Computed values

r²SCAN predicts that triclinic O₅PRbTe [#2] has a mean Bader basin volume (Rb) of 26.4 Å³, a mean Bader basin volume (P) of 2.9 Å³, a mean Bader basin volume (Te) of 18.7 Å³ and a mean Bader basin volume (O) of 16.3 Å³.

r²SCAN+U gives ZnV2O4 [P1] an electron mass (at 4° from [1−10]) of 2.8 m_e and an electron mass (at 4° from [110]) of 45 m_e.

r²SCAN+rVV10 predicts that trigonal AgCs₂I₆Np [#164] has a hole mass (in the ab plane) of 19 m_e.

r²SCAN+rVV10 predicts that monoclinic C₁₁H₉N₃O₂ [#4] has an electrons per atom (filled shells, N 2p) of 3.6 and a band centre from the valence band top (filled shells, N 2p) of -5.84 eV.

HSE gives tetragonal BiHf₂InNi₂ [#122] a calculated least direct gap of 0.35 eV, a calculated band gap with spin-orbit coupling of 0.32 eV and a calculated least direct gap with spin-orbit coupling of 0.32 eV.

r²SCAN shifted to the HSE06 gap predicts that γ′-O₅V₂ [#62] has a refractive index at long wavelengths of 2.24, an electronic permittivity of 5.01, a refractive index at 589 nm of 2.37, a birefringence at long wavelengths of 0.118, a birefringence at 589 nm of 0.186 and a Abbe number of 11. As measured, O5V2 (Pmmn) has a refractive index of 2.42 and an electronic permittivity of 4.

r²SCAN gives orthorhombic AgScSi [#62] a volume of 17.7 Å³/atom.

r²SCAN predicts that hexagonal Al₃Hf₂Ni [#194] has a nearest neighbours (Ni–Al) of 2.54 Å and a nearest neighbours (Hf–Al) of 2.97 Å.

r²SCAN gives tetragonal Ir₂TiV [#123] an interband ε2 (3 eV) of 28 and an interband ε2 (5 eV) of 13.

r²SCAN predicts that monoclinic Ba₂O₁₀P₂Pu [#12] has a magnetisation of 0.10 T.

r²SCAN gives Ca5Ga [P4/mmm] a states at the Fermi level per eV per atom of its element (Ca 3d) of 0.63, a states at the Fermi level per eV per atom of its element (Ga 4s) of 0.057 and a states at the Fermi level per eV per atom of its element (Ga 4p) of 0.60.

r²SCAN gives tetragonal ordered Ba₃Mg₀.₅Zn₀.₅ [#139] a volume of 52.0 Å³/atom.

r²SCAN gives tetragonal CuOPU [#129] an electron mass (in the ab plane) of 1.1 m_e and an electron mass (along c) of 2.7 m_e.

r²SCAN predicts that CuF3 [Im-3] has a mean Bader basin volume (Cu) of 6.9 Å³ and a mean Bader basin volume (F) of 13.1 Å³.

r²SCAN gives hexagonal B₄VY [#191] a formation energy of -0.71 eV/atom.

r²SCAN gives rhombohedral In₂Mo₁₅Se₁₉ [#167] a colour CIELAB (L*) of 70, a colour CIELAB (a*) of -1, a colour CIELAB (b*) of 0.00 and a colour CIELAB (C*) of 1.